Simulation summary

TaNi2Te3 in P21/m | rVV10 | DOS near E$_F$ (about ±0.4 eV) 0.600 states/eV per atom
NiPd$_5$ in R32, (10$\bar{1}$0) surface plane, 6.7 Å film | r2SCAN meta-GGA | mean nearest-neighbour distance 2.571 Å | distance between the top and bottom atomic planes of the slab 5.426 Å | closest atom–atom distance 2.448 Å